## Ga2Al2SbAs3 (space group Fmm2)
PBE results
heat of formation: -0.33 eV/atom

## Hf2Sn2Se3S5 (space group Cm), 2D form, 2 layers
HSEsol results
calculated electronic band gap: 0.38 eV